First-principles data

Task: estimate the HSE06@PBE result for lutetium orthoaluminate (C2/m).
Answer: calculated bandgap 6.04 eV

Task: estimate the DFT (PBEsol) result for ZrTiCrC (P-6m2) (on the lattice of ZrTiMoC).
Answer: total magnetic moment per atom 0.57 μ_B/atom